Relaxed structures from a DFT study of CH3CH2CH adsorbed on Al/Cu-terminated θ-CuAl2(101)

They can include metastable forms and reference structures, such as a clean host or a free molecule. Learned potentials proposed many of the starting structures, and made any amorphous part.

A slab (Al48C3Cu24H6), relaxed in rev-vdW-DF2 with the first 30 atoms held:
81
Lattice="12.0884 0 0 -3.0221 11.6434 0 0 0 25" pbc="T T F"
Al 3.979 2.763 6
Al 10.023 2.763 6
Al 0.957 6.644 6
Al 7.001 6.644 6
Al -2.065 10.525 6
Al 3.979 10.525 6
Cu 0 1.254 6.348
Cu 6.044 1.254 6.348
Cu 3.022 5.135 6.348
Cu 9.066 5.135 6.348
Cu 0 9.016 6.348
Cu 6.044 9.016 6.348
Al 0.957 3.626 6.696
Al 7.001 3.626 6.696
Al 3.979 7.507 6.696
Al 10.023 7.507 6.696
Al 0.957 11.388 6.696
Al 7.001 11.388 6.696
Al 2.065 1.235 7.896
Al 8.11 1.235 7.896
Al -0.957 5.116 7.896
Al 5.088 5.116 7.896
Al 2.065 8.997 7.896
Al 8.11 8.997 7.896
Cu 3.022 3.607 8.244
Cu 9.066 3.607 8.244
Cu 0 7.488 8.244
Cu 6.044 7.488 8.244
Cu 3.022 11.369 8.244
Cu 9.066 11.369 8.244
Al 5.06 2.081 8.585
Al 11.126 2.085 8.591
Al 2.053 5.96 8.599
Al 8.102 5.968 8.624
Al 5.067 9.84 8.583
Al -0.972 9.851 8.583
Al 7 11.326 9.744
Al 0.975 3.57 9.784
Al 7.005 3.556 9.761
Al 3.995 7.451 9.753
Al 10.06 7.474 9.769
Al 0.975 11.32 9.754
Cu 3.008 2.033 10.144
Cu 9.052 2.043 10.146
Cu -0.013 5.915 10.128
Cu 3.007 9.796 10.142
Cu 9.042 9.807 10.139
Cu 5.999 5.91 10.16
Al 0.977 0.47 10.477
Al 7.006 0.486 10.498
Al 10.037 4.37 10.482
Al 0.988 8.204 10.508
Al 7.002 8.255 10.492
Al 3.865 4.397 10.579
Al 5.036 1.988 11.627
Al 11.098 1.967 11.612
Al -1.007 9.733 11.636
Al 5.046 9.761 11.641
Al 8.03 5.878 11.701
Al 1.906 5.894 11.907
Cu 3.058 0.383 12.019
Cu 9.079 0.429 12.027
Cu 6.038 4.294 12.03
Cu 3.06 8.187 12.031
Cu 9.049 8.202 12.02
Cu 0.038 4.267 12.065
Al 1.632 2.393 12.348
Al 7.676 2.495 12.342
Al -1.427 6.411 12.317
Al 1.657 10.238 12.338
Al 7.699 10.29 12.333
Al 4.643 6.37 12.358
H 0.587 6.915 13.323
C 0.216 5.858 13.389
H 2.317 4.654 14.834
C 0.269 5.403 14.849
H -0.196 4.408 14.944
C 1.691 5.358 15.41
H 2.169 6.349 15.356
H -0.343 6.084 15.47
H 1.698 5.032 16.46

A slab (Al48C3Cu24H6), relaxed in rev-vdW-DF2 with the first 30 atoms held:
81
Lattice="12.0884 0 0 -3.0221 11.6434 0 0 0 25" pbc="T T F"
Al 3.979 2.763 6
Al 10.023 2.763 6
Al 0.957 6.644 6
Al 7.001 6.644 6
Al -2.065 10.525 6
Al 3.979 10.525 6
Cu 0 1.254 6.348
Cu 6.044 1.254 6.348
Cu 3.022 5.135 6.348
Cu 9.066 5.135 6.348
Cu 0 9.016 6.348
Cu 6.044 9.016 6.348
Al 0.957 3.626 6.696
Al 7.001 3.626 6.696
Al 3.979 7.507 6.696
Al 10.023 7.507 6.696
Al 0.957 11.388 6.696
Al 7.001 11.388 6.696
Al 2.065 1.235 7.896
Al 8.11 1.235 7.896
Al -0.957 5.116 7.896
Al 5.088 5.116 7.896
Al 2.065 8.997 7.896
Al 8.11 8.997 7.896
Cu 3.022 3.607 8.244
Cu 9.066 3.607 8.244
Cu 0 7.488 8.244
Cu 6.044 7.488 8.244
Cu 3.022 11.369 8.244
Cu 9.066 11.369 8.244
Al 5.067 2.077 8.583
Al 11.116 2.089 8.583
Al 2.038 5.962 8.585
Al 8.104 5.967 8.591
Al -0.969 9.842 8.599
Al 5.08 9.849 8.624
Al 7 3.563 9.744
Al 0.974 3.558 9.754
Al 3.983 7.437 9.761
Al 10.041 7.452 9.785
Al 0.973 11.332 9.753
Al 7.038 11.355 9.769
Cu 3.006 2.034 10.142
Cu 9.042 2.045 10.139
Cu -0.014 5.915 10.144
Cu 6.03 5.924 10.146
Cu 9.053 9.796 10.128
Cu 2.977 9.792 10.16
Al 0.987 0.442 10.508
Al 7.002 0.493 10.492
Al 3.984 4.367 10.498
Al 10.043 4.352 10.477
Al 7.015 8.251 10.482
Al 0.842 8.278 10.579
Al 5.046 1.999 11.641
Al 11.082 1.971 11.636
Al 8.076 5.848 11.612
Al 2.014 5.869 11.627
Al 5.008 9.76 11.701
Al -1.117 9.775 11.908
Cu 3.06 0.426 12.03
Cu 9.049 0.44 12.02
Cu 0.036 4.264 12.019
Cu 6.057 4.31 12.027
Cu 3.016 8.175 12.03
Cu 9.103 8.149 12.065
Al 1.658 2.476 12.338
Al 7.699 2.529 12.332
Al -1.39 6.274 12.348
Al 4.654 6.377 12.342
Al 7.64 10.293 12.317
Al 1.62 10.251 12.359
H -2.435 10.798 13.323
C 9.283 9.74 13.388
H -0.701 8.554 14.842
C 9.334 9.287 14.849
H 8.875 8.289 14.942
C -1.334 9.252 15.416
H -0.865 10.247 15.366
H 8.714 9.964 15.467
H -1.33 8.925 16.466

A slab (Al48C3Cu24H6), relaxed in rev-vdW-DF2 with the first 30 atoms held:
81
Lattice="12.0884 0 0 -3.0221 11.6434 0 0 0 25" pbc="T T F"
Al 3.979 2.763 6
Al 10.023 2.763 6
Al 0.957 6.644 6
Al 7.001 6.644 6
Al -2.065 10.525 6
Al 3.979 10.525 6
Cu 0 1.254 6.348
Cu 6.044 1.254 6.348
Cu 3.022 5.135 6.348
Cu 9.066 5.135 6.348
Cu 0 9.016 6.348
Cu 6.044 9.016 6.348
Al 0.957 3.626 6.696
Al 7.001 3.626 6.696
Al 3.979 7.507 6.696
Al 10.023 7.507 6.696
Al 0.957 11.388 6.696
Al 7.001 11.388 6.696
Al 2.065 1.235 7.896
Al 8.11 1.235 7.896
Al -0.957 5.116 7.896
Al 5.088 5.116 7.896
Al 2.065 8.997 7.896
Al 8.11 8.997 7.896
Cu 3.022 3.607 8.244
Cu 9.066 3.607 8.244
Cu 0 7.488 8.244
Cu 6.044 7.488 8.244
Cu 3.022 11.369 8.244
Cu 9.066 11.369 8.244
Al 5.063 2.08 8.585
Al 11.127 2.086 8.59
Al 2.053 5.961 8.597
Al 8.102 5.968 8.625
Al 5.067 9.839 8.585
Al -0.972 9.852 8.583
Al 7 11.327 9.745
Al 0.974 3.57 9.786
Al 7.006 3.556 9.761
Al 3.994 7.448 9.757
Al 10.059 7.475 9.77
Al 0.975 11.319 9.754
Cu 3.011 2.033 10.143
Cu 9.053 2.044 10.145
Cu -0.012 5.917 10.128
Cu 3.007 9.796 10.143
Cu 9.043 9.808 10.138
Cu 6 5.912 10.162
Al 0.982 0.471 10.477
Al 7.008 0.487 10.498
Al 10.04 4.371 10.487
Al 0.987 8.205 10.508
Al 7.001 8.258 10.492
Al 3.874 4.393 10.573
Al 5.038 1.988 11.628
Al 11.105 1.97 11.602
Al -1.008 9.734 11.638
Al 5.047 9.764 11.642
Al 8.034 5.881 11.699
Al 1.909 5.889 11.898
Cu 3.06 0.384 12.019
Cu 9.082 0.432 12.028
Cu 6.043 4.295 12.032
Cu 3.061 8.187 12.031
Cu 9.046 8.206 12.02
Cu 0.042 4.272 12.065
Al 1.642 2.403 12.349
Al 7.68 2.498 12.344
Al -1.422 6.425 12.321
Al 1.657 10.237 12.339
Al 7.701 10.294 12.334
Al 4.636 6.361 12.366
H 0.617 6.911 13.277
C 0.219 5.869 13.388
H -0.828 3.581 14.685
C 0.255 5.466 14.864
H 1.227 4.992 15.098
H 10.233 4.973 15.094
C -0.869 4.513 15.271
H 0.201 6.375 15.489
H -0.802 4.248 16.336

A slab (Al48C3Cu24H6), relaxed in rev-vdW-DF2 with the first 30 atoms held:
81
Lattice="12.0884 0 0 -3.0221 11.6434 0 0 0 25" pbc="T T F"
Al 3.979 2.763 6
Al 10.023 2.763 6
Al 0.957 6.644 6
Al 7.001 6.644 6
Al -2.065 10.525 6
Al 3.979 10.525 6
Cu 0 1.254 6.348
Cu 6.044 1.254 6.348
Cu 3.022 5.135 6.348
Cu 9.066 5.135 6.348
Cu 0 9.016 6.348
Cu 6.044 9.016 6.348
Al 0.957 3.626 6.696
Al 7.001 3.626 6.696
Al 3.979 7.507 6.696
Al 10.023 7.507 6.696
Al 0.957 11.388 6.696
Al 7.001 11.388 6.696
Al 2.065 1.235 7.896
Al 8.11 1.235 7.896
Al -0.957 5.116 7.896
Al 5.088 5.116 7.896
Al 2.065 8.997 7.896
Al 8.11 8.997 7.896
Cu 3.022 3.607 8.244
Cu 9.066 3.607 8.244
Cu 0 7.488 8.244
Cu 6.044 7.488 8.244
Cu 3.022 11.369 8.244
Cu 9.066 11.369 8.244
Al 5.075 2.08 8.599
Al 11.123 2.087 8.625
Al 2.05 5.97 8.583
Al 8.09 5.958 8.584
Al -0.962 9.848 8.592
Al 5.061 9.843 8.585
Al 10.023 7.445 9.745
Al 0.994 3.592 9.772
Al 7.017 3.569 9.757
Al 3.997 7.439 9.753
Al 0.976 11.332 9.785
Al 7.006 11.318 9.761
Cu 3.008 2.033 10.125
Cu -0.023 5.927 10.139
Cu 6.03 5.915 10.143
Cu 3.009 9.795 10.144
Cu 9.053 9.806 10.146
Cu 9.021 2.03 10.163
Al 0.971 0.489 10.483
Al 4.011 4.326 10.503
Al 10.024 4.375 10.491
Al 0.977 8.235 10.478
Al 7.008 8.249 10.497
Al 6.892 0.512 10.575
Al 2.016 5.852 11.636
Al 8.07 5.882 11.64
Al -0.989 9.732 11.614
Al 5.037 9.749 11.627
Al 11.052 1.998 11.703
Al 4.932 2.011 11.893
Cu 9.063 0.412 12.031
Cu -0.017 4.322 12.02
Cu 6.084 4.307 12.031
Cu 3.058 8.146 12.019
Cu 9.081 8.192 12.028
Cu 3.058 0.387 12.066
Al 1.592 2.528 12.321
Al -1.366 6.41 12.333
Al 4.679 6.357 12.337
Al 7.678 10.258 12.343
Al 7.657 2.48 12.366
Al 1.637 10.161 12.351
H 3.612 3.053 13.267
C 3.262 1.99 13.367
C 3.337 1.59 14.84
H 2.861 0.607 14.983
H 4.396 1.453 15.129
H 1.62 2.744 15.535
H 3.17 3.606 15.653
C 2.69 2.621 15.768
H 2.777 2.321 16.823

A slab (Al48C3Cu24H6), relaxed in rev-vdW-DF2 with the first 30 atoms held:
81
Lattice="12.0884 0 0 -3.0221 11.6434 0 0 0 25" pbc="T T F"
Al 3.979 2.763 6
Al 10.023 2.763 6
Al 0.957 6.644 6
Al 7.001 6.644 6
Al -2.065 10.525 6
Al 3.979 10.525 6
Cu 0 1.254 6.348
Cu 6.044 1.254 6.348
Cu 3.022 5.135 6.348
Cu 9.066 5.135 6.348
Cu 0 9.016 6.348
Cu 6.044 9.016 6.348
Al 0.957 3.626 6.696
Al 7.001 3.626 6.696
Al 3.979 7.507 6.696
Al 10.023 7.507 6.696
Al 0.957 11.388 6.696
Al 7.001 11.388 6.696
Al 2.065 1.235 7.896
Al 8.11 1.235 7.896
Al -0.957 5.116 7.896
Al 5.088 5.116 7.896
Al 2.065 8.997 7.896
Al 8.11 8.997 7.896
Cu 3.022 3.607 8.244
Cu 9.066 3.607 8.244
Cu 0 7.488 8.244
Cu 6.044 7.488 8.244
Cu 3.022 11.369 8.244
Cu 9.066 11.369 8.244
Al 5.063 2.086 8.574
Al 11.121 2.085 8.596
Al 2.039 5.963 8.59
Al 8.084 5.952 8.578
Al -0.999 9.837 8.597
Al 5.062 9.841 8.584
Al 0.977 3.572 9.738
Al 7.013 3.556 9.746
Al 10.025 7.435 9.741
Al 0.957 11.316 9.748
Al 7.006 11.331 9.735
Al 3.985 7.446 9.764
Cu 3.021 2.032 10.135
Cu 2.993 9.797 10.146
Cu 9.079 2.028 10.151
Cu -0.032 5.893 10.152
Cu 6.019 5.915 10.15
Cu 9.029 9.822 10.181
Al 7.026 0.474 10.522
Al 0.918 0.552 10.485
Al 10.036 4.304 10.546
Al 3.975 4.369 10.498
Al 0.95 8.231 10.507
Al 7.034 8.21 10.485
Al 5.051 1.988 11.63
Al 8.065 5.836 11.63
Al -1.018 9.742 11.639
Al 4.993 9.706 11.645
Al 1.994 5.841 11.666
Al 11.03 1.941 11.916
Cu 3.023 0.414 12.015
Cu 9.055 0.393 12.029
Cu 0.002 4.26 12.046
Cu 6.037 4.304 12.03
Cu 9.091 8.135 12.012
Cu 3.006 8.158 12.034
Al 1.71 2.551 12.301
Al 7.711 2.556 12.304
Al -1.362 6.363 12.337
Al 7.647 10.141 12.334
Al 1.633 10.254 12.339
Al 4.646 6.37 12.355
C 10.737 0.31 13.316
H 11.852 0.279 13.267
H 9.194 0.296 14.843
C 10.281 0.469 14.773
H 10.111 2.645 14.783
H -0.398 2.041 15.334
C 10.607 1.844 15.359
H 7.73 11.332 15.398
H 10.269 1.923 16.403
